Simulation summary

compound, case, theory, remark, E_seg relative to a substitutional site in bulk MoSi2 (negative if bound) [eV]
Mn atom replacing Mo at the coincident-lattice interface between tetragonal MoSi2(110) and the O-terminated (0001) face of α-quartz SiO2, "solute on the most compressed Mo site, one per 1.59 nm², 9:7 cell match, 19° rotation, SiO2 strain 4.4% and 4%", DFT-r2SCAN, "not checked against measurements; an idealized interface, with no sites tried inside the SiO2; the partner has distorted", -1.04